Calculated properties

a-InGaZnO₄ (cooling rate 3 K/ps), O atom (neighbours Ga at 1.94 Å (which has 5 O), Zn at 2.06 Å (4 O), In at 2.25 Å (5 O), In at 2.31 Å (5 O); 2.73 Å from the defect) at an O vacancy holding one H (charge +1; as H on metal; the missing O was bonded to 3 In and 1 Zn; nearest metals Zn at 2.0 Å, In at 2.0 Å, In at 2.7 Å, In at 3.1 Å and Ga at 3.3 Å) / r²SCAN ΔSCF (remark: not checked against measurements; a learned potential made the glass; without the cell's charged background, about 0.2 eV higher per unit of positive charge) / core-level O 1s binding-energy shift (relative to its element's mean in the defect-free film) 0.17 eV
amorphous In-Ga-Zn oxide (In:Ga:Zn = 1:4:1), O atom (of a hydroxyl; neighbours Ga at 1.86 Å (which has 4 O), Zn at 1.99 Å (4 O); H at 0.984 Å; 0.98 Å from the defect) at interstitial H (charge -1; as a hydroxyl; nearest metals Ga at 2.4 Å, Zn at 2.5 Å, Zn at 2.5 Å, Ga at 2.8 Å and In at 3.0 Å) / HSE06 ΔSCF on r²SCAN geometries (remark: a learned potential made the glass; it may ionize in a larger cell; metals trap two of the electrons, and in HSE06 such forms are almost never as stable as charge +1; without the cell's charged background, about 0.2 eV higher per unit of positive charge) / core-level O 1s binding-energy shift (relative to its element's mean in the defect-free film) 1.18 eV
structural model 2 of SiO₂ on (110)-oriented Si, O atom (bonded to 2 Si at 1.64 Å with an angle of 128°; 3.6 Å from the defect's centre; 3.1 Å into the amorphous SiO2 from the interface) at a Si dangling bond (backed by three O) (charge 0; spin moment 1 μB; 3.5 Å into the amorphous SiO2 from the interface) in a stack / PBEsol ΔSCF on HSE06 geometries (remark: atoms' shifts narrowly missed their lab check; one small model of the interface; the mean of any spin-split line) / core-level O 1s binding-energy shift (relative to the mean line inside the amorphous SiO2 without the defect) -0.14 eV
HfO2/SiO2 on Si0.75Ge0.25(001) strained to Si, O atom (bonded to 2 Si at 1.61 to 1.64 Å with an angle of 139°; 3.5 Å from the defect's centre; 0.8 Å into the amorphous SiO2 from the Si0.75Ge0.25/SiO2 interface at the channel's lower face) at a Si dangling bond (backed by two Ge and one Si) (charge 0; spin moment 1 μB; 0.6 Å into the Si0.75Ge0.25 from the Si0.75Ge0.25/SiO2 interface at the channel's lower face) in a stack / HSE06 ΔSCF (remark: atoms' shifts narrowly missed their lab check; one small model of the interface; the alloy is an ordered stand-in; the mean of any spin-split line) / core-level O 1s binding-energy shift (relative to the same atom without the defect) -0.06 eV
In₂O₃(001) (bixbyite, Ia-3) with an amorphous Al₂O₃ overlayer, O atom (bonded to 3 Al at 1.78 to 1.92 Å; 2.0 Å into the amorphous Al2O3 from the interface) in a stack / HSE06 ΔSCF (remark: atoms' shifts narrowly missed their lab check; one small model of the interface; includes this model's interface dipole) / core-level O 1s binding-energy shift (relative to the mean line inside the bixbyite In2O3) 0.86 eV
amorphous In-Ga-Zn oxide (In:Ga:Zn = 1:1:2), O atom (neighbours Ga at 1.83 Å (which has 4 O), Ga at 1.84 Å (4 O), In at 2.21 Å (6 O)), defect-free, quenched sample 1 / r²SCAN ΔSCF (remark: not checked against measurements; a learned potential made the glass) / core-level O 1s binding-energy shift (relative to its element's mean in the defect-free film) 0.46 eV
ZrHfO₄ in Pc, vacancy–Si complex (Va_O–Si_Hf), polar orthorhombic phase, Hf and Zr in alternate (001) planes, charge 0, on the O site with 2 Hf at 2.04 to 2.13 Å and 1 Zr at 2.17 Å, atom: O with 1 Si at 1.69 Å and 2 Zr at 2.12 to 2.25 Å, 1.7 Å from the defect / PBEsol ΔSCF on r²SCAN geometries (remark: such values missed their lab check) / core-level O 1s binding-energy shift (relative to the same site in the perfect crystal) 0.75 eV / core-level O 1s binding-energy shift (relative to the mean over O's sites in the perfect crystal) 0.53 eV
monoclinic ZrO2 in P21/c, Pb on Zr's site, charge 0, atom: O with 1 Pb at 2.17 Å and 3 Zr at 2.18 to 2.27 Å, 2.2 Å from the defect / r²SCAN ΔSCF (remark: such values missed their lab check) / core-level O 1s binding-energy shift (relative to the same site in the perfect crystal) 0.04 eV / core-level O 1s binding-energy shift (relative to the mean over O's sites in the perfect crystal) 0.26 eV / initial-state part of the O 1s shift (relative to the same site in the perfect crystal) 0.31 eV / final-state (screening) part of the O 1s shift (relative to the same site in the perfect crystal) -0.27 eV